Sn₃Y₂Sb (I4₁/amd, No. 141) by r2SCAN meta-GGA -> maximum ρλ over the transport axes 39.7 ×10⁻¹⁶ Ω m²
Mo₂LaF₁₁ (Ibam, No. 72) by r²SCAN+U -> effective mass of electrons along the crystallographic b axis 1.8 m0, electron effective mass along [100] 2.9 m0, electron effective mass along the c axis 35 m0
Cs₄H₂BrCl (P2/m, No. 10) by r²SCAN+rVV10 -> Cl 3p orbital occupancy per atom 5.8, occupied Cl 3p band center relative to the valence band maximum -2.38 eV
W₆VTi (P4/mmm, No. 123) by r2SCAN meta-GGA -> imaginary part of the interband dielectric function at 0.5 eV 64, imaginary part of the interband dielectric function at 0.75 eV 35, imaginary part of the interband dielectric function at 1 eV 24, imaginary part of the interband dielectric function at 1.25 eV 28, imaginary part of the interband dielectric function at 1.5 eV 29, imaginary part of the interband dielectric function at 2 eV 23
PH₄I (P4/nmm, No. 129) by r²SCAN+rVV10 -> second-order elastic constant C11 30.4 GPa, second-order elastic constant C12 5.0 GPa, second-order elastic constant C13 13.9 GPa, second-order elastic constant C33 27.7 GPa, second-order elastic constant C44 13.8 GPa, second-order elastic constant C66 6.0 GPa
Mo₃Cs₂As₃ (P-6m2, No. 187) by r²SCAN+rVV10 -> free-carrier plasma energy without interband screening 1.49 eV, unscreened plasma energy (minimum over polarisation directions) 0.56 eV, lowest bulk plasmon energy 9.09 eV, αs (opaque sample) 63 %, visible light transmission (VLT) through a 10 nm film 27 %, hyperbolic window width 0.00 eV
SnY₅Te₅ (C2/m, No. 12) by r²SCAN+rVV10 -> reflectance at 450 nm 32 %, reflectance at 550 nm 30 %, reflectance at 633 nm 28 %, reflectance at 650 nm 28 %
PdVTi₂ (P4/mmm, No. 123) by r2SCAN meta-GGA -> average Bader charge of Ti 0.98 e, average Bader charge of V -0.47 e, average Bader charge of Pd -1.49 e
RuMgY (P2₁/c, No. 14) by r2SCAN meta-GGA -> hyperbolic window width 0.00 eV, mean imaginary part of the interband dielectric function from 800 to 2500 nm 36
Ag2MnSnTe4 (I-42m) by r²SCAN+rVV10 -> Ag 4d orbital occupancy per atom 9.9, occupied Ag 4d band center relative to the valence band maximum -3.96 eV, Mn 3d orbital occupancy per atom 5.4, occupied Mn 3d band center relative to the valence band maximum -3.41 eV, Sn 5s orbital occupancy per atom 1.4, occupied Sn 5s band center relative to the valence band maximum -8.22 eV
Ta₂CaLi₂O₇ (I4/mmm, No. 139) by r2SCAN meta-GGA -> atomic volume 12 Å³ per atom
CuPtF6 (P-1) by r2SCAN meta-GGA -> Cu 3d orbital occupancy per atom 9.1, occupied Cu 3d band center relative to the valence band maximum -2.22 eV, Pt 5d orbital occupancy per atom 7.4, occupied Pt 5d band center relative to the valence band maximum -3.79 eV, F 2p orbital occupancy per atom 5.6, occupied F 2p band center relative to the valence band maximum -4.36 eV
MgC₂S₂O₆F₆ (R-3, No. 148) by r²SCAN+rVV10 -> EFG Vzz (S) -0.91 ×10²¹ V/m², asymmetry parameter η of the S EFG tensor 0.00, abs(CQ) for S 1.53 MHz, frequency of the uppermost S NQR line 0.766 MHz, EFG Vzz (O) 12.6 ×10²¹ V/m², asymmetry parameter η of the O EFG tensor 0.22
Ta₃Zr₂Si₄ (P2₁/c, No. 14) by r2SCAN meta-GGA -> density of electronic states at εF 0.30 per eV per atom
AuBa₂P₃ (Fmmm, No. 69) by r²SCAN+rVV10 -> partial DOS of Ba 5d states at EF per eV and Ba atom 0.18, partial DOS of Au 5d states at EF per eV and Au atom 0.11, partial DOS of P 3p states at EF per eV and P atom 0.45
AlNiV₂ (P4/mmm, No. 123) by r2SCAN meta-GGA -> free-carrier plasma energy without interband screening 4.02 eV, unscreened plasma energy (minimum over polarisation directions) 3.78 eV, lowest bulk plasmon energy 17.80 eV, αs (opaque sample) 43 %, visible light transmission (VLT) through a 10 nm film 19 %, hyperbolic window width 0.00 eV